First-principles data

tetragonal cerium dicarbide (I4/mmm, #139) by revTPSS => net magnetic moment μ 0.00 μB per atom
tetragonal Sr2CuO2Cl2 (strontium copper oxychloride) (I4/mmm, #139) by PBE => net magnetic moment μ 0.00 μB per atom